| Formula | Symmetry | Case | Functional | Remark | Result |
|---|---|---|---|---|---|
| CHNH2 adsorbed on Al-terminated Ni2Al3(10-11) | - | - | r2SCAN+rVV10//rev-vdW-DF2 | the same calculation in rev-vdW-DF2 missed its lab check | formation energy relative to CH4(g), NH3(g) and H2(g) 0.66 eV |
| zircon (ZrSiO4) | - | P_{Si}, net spin 1 μB at charge 0 and 0 μB at charge -1, in a metastable form at charge 0 | HISS | one charge is never the lowest (negative U); it has rearranged away from the named sites; a lower electronic state was found; one vibration describes it poorly; such barriers missed their lab check, and real ones can be far lower | classical e⁻ capture barrier (CCD curve crossing, q_initial = 0) 0.11 eV; activation barrier for capture of an electron at charge 0, Marcus model 0.04 eV; classical hole capture barrier at charge -1 from the configuration coordinate diagram 1.87 eV; Marcus barrier for hole capture in charge state -1 0.60 eV |
| a-In–Ga–Zn–O with cation ratio In:Ga:Zn = 2:3:1 | - | O atom (bonded to 2 In and 1 Ga; 3.11 Å from the defect) at an O vacancy holding one H (charge -1; as H on metal; the missing O was bonded to 1 In and 2 Ga; nearest metals In at 1.8 Å, Ga at 1.8 Å, Ga at 2.4 Å, Zn at 2.8 Å and In at 2.9 Å) | LAK on r2SCAN geometries | such values missed their lab check; a learned potential made the glass; metals trap two of the electrons, and in HSE06 such forms are almost never as stable as charge +1 | C_Q (e²qQ/h) of ¹⁷O 4.69 MHz |
| Al3YN4 | No. 8 | Rh_{Y}, an ordered alloy, with the pure elements as reservoirs | hybrid DFT (HSE06) | a hybrid suits this metal reservoir poorly; not checked against measurements | formation energy (EF = Eg/2) 4.50 eV; defect charge state q (EF at midgap) 0.00 e; E_f(q = +2, EF = E_VBM) 2.00 eV; E_f(q = +1, EF = E_VBM) 2.80 eV; E_f(q = 0, EF = E_VBM) 4.50 eV; E_f(q = -1, EF = E_VBM) 6.88 eV |
| monoclinic ZrO2 | P21/c | F on O's site next to Sc on Zr's site, in its lowest form at each charge | hybrid DFT (HSE06) | the supercell may bias an open shell's anisotropy; not checked against measurements | E_f(strained) − E_f(unstrained) for q = +1 at EF = E_VBM, hydrostatic ΔV/V0 = -1.5% -1 meV; E_f(strained) − E_f(unstrained) for q = +1 at EF = E_VBM, hydrostatic ΔV/V0 = +1.5% -15 meV; formation energy at -2% (001) biaxial strain relative to the unstrained crystal, charge state +1, Fermi level at the valence band maximum -71 meV; formation energy at +2% (001) biaxial strain relative to the unstrained crystal, charge state +1, Fermi level at the valence band maximum -22 meV; formation energy change ΔE_form at the VBM for defect charge +1 (uniaxial stress ∥ [100], -1% strain) -8 meV; formation energy change ΔE_form at the VBM for defect charge +1 (uniaxial stress ∥ [100], +1% strain) -2 meV |
| nitrogen vacancy near the interface of (0001)-oriented GaN with HfO2 | - | 4.1 Å into the GaN from interface 1, the Ga face, (0001), of GaN against HfO2, at a site bonded to 4 Ga | hybrid DFT (HSE06) | one site in one model | total spin magnetic moment (q = 0) 1 μ_B; minimum gallium–gallium separation across the vacancy in the 0 charge state 2.90 Å; Hirshfeld spin population of the most spin-polarized atom, Ga, charge state 0 0.16 μ_B |
| gallium mononitride | - | Co_{Ga}, charge +1, spin 5/2, about C3v symmetry, nucleus: Co with 4 N at 1.90 to 1.91 Å, part of the defect and with the most spin | hybrid DFT (HSE06) | - | spin-up minus spin-down electron count in the atom's Voronoi cell 3.155 electrons; net s-electron spin within the atom's projector augmented-wave sphere -0.009 electrons; l = 1 component of the spin population in the atom's PAW sphere 0.131 electrons; integrated d spin density inside the atomic PAW sphere 3.006 electrons |
| Sr-substituted Pbca Hf0.5Zr0.5O2 (antipolar orthorhombic), Sr/(all cations) = 3.12%, compensating O vacancy site fraction = 1.56% | - | clamped to the polar phase's (111) plane at -1% biaxial strain, in its own lowest orientation, one quasi-random Zr16Hf15SrO63 cell | r2SCAN+rVV10 | - | mean Bader net atomic charge on strontium 1.59 e; mean Bader net atomic charge on hafnium 2.72 e; mean Bader net atomic charge on zirconium 2.69 e; mean Bader net atomic charge on oxygen -1.36 e |
| Ba4Zr3O10 in the Ruddlesden-Popper structure | - | (001) film at 0% biaxial strain, space group I4/mmm, the ideal Ruddlesden-Popper cell's axes a ≤ b | PBEsol on r2SCAN+rVV10 geometries | this method missed its lab check | high-frequency dielectric constant along a 4.74; optical dielectric constant along the b axis 4.74; high-frequency dielectric constant along c 4.78 |
| Hf-doped Sr4Ti3O10 (Ruddlesden-Popper phase, 2 Ti replaced per 2 formula units) | - | lowest arrangement found, stress-free, space group P21/c, the ideal Ruddlesden-Popper cell's axes a ≤ b | DFT-LDA | the same calculation in PBEsol on the r2SCAN+rVV10 structure missed its lab check; the Ruddlesden-Popper cell can't hold tilts that may lower it | high-frequency dielectric constant along a 5.19; optical dielectric constant along the b axis 5.19; high-frequency dielectric constant along c 5.08 |
| reaction TaH2(NH2)Cp2* → TaH2Cp2* + NH2* on N-terminated ε-TaN(10-11) | - | - | harmonic transition-state theory on RPBE//rev-vdW-DF2 | the barrier may be too low, as DFT didn't follow the whole path | log₁₀ of the forward rate constant kf (s⁻¹) at 200 °C 8.2; log₁₀ of the forward rate constant kf (s⁻¹) at 300 °C 9.2; log₁₀ of the forward rate constant kf (s⁻¹) at 400 °C 9.9 |
| the reaction Cu(P(CH3)3)(acac)* → Cu(CH3C(O)CHC(CH2)O)(P(CH3)3)* + H* on Al/Cu-terminated θ-CuAl2(101) | - | acac: acetylacetonate | harmonic transition-state theory on rev-vdW-DF2 | this method missed its lab check on barriers; only an estimate, as no saddle converged | log₁₀ of the forward rate constant kf (s⁻¹) at 200 °C 5.4; log₁₀ of the forward rate constant kf (s⁻¹) at 300 °C 6.6; log₁₀ of the forward rate constant kf (s⁻¹) at 400 °C 7.5; log10 kb (s⁻¹ per site, unit coverages) at 300 °C 5.2; log10 of the reactive uptake coefficient per gas-surface collision at T = 300 °C 0.0 |